Simulation summary

In2Ga3AlP6 (Cm)
functional: DFT-PBEsol
energy of formation: -0.3 eV per atom

Rb2InScSe4 (I-42m)
functional: DFT (LDA)
energy of formation: -1.2 eV per atom

NiAs-type ZrTe
functional: revTPSS
energy of formation: -1.0 eV per atom

Ag2TeO3 (Pma2)
functional: rVV10
energy of formation: -0.6 eV per atom

Cd3SeTe2 (P-3m1)
functional: PET-MAD-S 1.6 (machine-learned potential)
energy of formation: -0.5 eV per atom

Al3AsSb2 (Cc)
functional: DFT-PBE
remark: doubtful: it includes the strain energy of another functional's geometry
energy of formation: -0.3 eV per atom

ordered Zr0.5Ti0.5N (Pmmn)
functional: DFT-r2SCAN
remark: doubtful: it includes the strain energy of another functional's geometry
energy of formation: -1.8 eV per atom

CaCu5-type SrCu5
functional: DFT-PBEsol
energy of formation: 0.0 eV per atom

Li2TaNbO6 (R-3)
functional: TPSS
remark: doubtful: it includes the strain energy of another functional's geometry
energy of formation: -2.6 eV per atom

V3MnP4O16 (Pm)
functional: PBE+U
energy of formation: -2.6 eV per atom

ZrTiTaN3 (P-3m1), P-3m1 order with 33% unlike pairs
functional: DFT-PBEsol
energy of formation: -1.7 eV per atom

HgSTe4 (Pmmn)
functional: DFT-PBE
remark: doubtful
energy of formation: 0.1 eV per atom

AlB2N2P (Imm2)
functional: DFT-r2SCAN
remark: doubtful: it includes the strain energy of another functional's geometry
energy of formation: -0.7 eV per atom

AgAlOSe (Pmm2)
functional: MACE-MPA-0 (machine-learned potential)
remark: doubtful: it includes the strain energy of another functional's geometry
energy of formation: -0.9 eV per atom

AlPO4 (I-42m)
functional: DFT (LDA)
remark: doubtful: it includes the strain energy of another functional's geometry
energy of formation: -2.6 eV per atom
observed: AlPO4 (hexagonal, P3121): formation enthalpy -1734 kJ/mol (298.15 K)

Mn2HgS3 (P3m1)
functional: DFT-PBE
remark: doubtful: it includes the strain energy of another functional's geometry
energy of formation: -0.4 eV per atom